Calculated properties

ωB97X-D3(BJ) gives the gas-phase reaction Ru(chd)(CO)2 + SiH3NHSiH3 → RuH(N(SiH3)2)(chd)(CO)2 (second reactant: a molecular model of an imide bridge; surface modeled: silicon nitride; chd: 1,3-cyclohexadiene) (remark: the new group bends back onto the metal, which a surface may not allow; a species has a lower, rearranged form; an atom bridges the metal and another atom in the product) a ΣZPE(products) − ΣZPE(reactants) of 0.6 kJ mol⁻¹.